DFT results

DFT-PBEsol predicts that Pb3LaTa3O12 in R3m (+2% uniaxial strain along [0001]) has a computed VBM–CBM gap of 2.94 eV.